- Zn2SnSiO6 (R3): r2SCAN meta-GGA volume 10 Å³ per atom
- Cd3HgSeS2Te (#8): r2SCAN meta-GGA volume 29 Å³ per atom